{"formula": "Mn(CO)⁻ formation by electron attachment to gas-phase MnBr(CO) with loss of a neutral bromine atom", "xc": "r2SCAN-D4//ωB97X-D3(BJ)", "remark": "not checked against measurements", "minimum energy thermochemically required for the reaction at 0 K [eV]": 3.50}
{"formula": "Al2O3 in non-crystalline form", "case": "one H2 molecule, at the bottleneck of one simulation cell, within a ring of 4 Al and 4 O, centered 1.88 Å from the nearest atom of the unperturbed glass, shortest contact H···O 1.99 Å", "xc": "r2SCAN+rVV10", "remark": "not checked against measurements; a learned potential made the glass", "permeation barrier (highest point on the lowest-barrier path through the glass, relative to the free gas) [eV]": 2.03, "E_a for diffusion (highest transition state on the easiest route through the glass vs. the most stable site) [eV]": 1.86, "change in the permeation barrier due to zero-point motion [eV]": 0.22}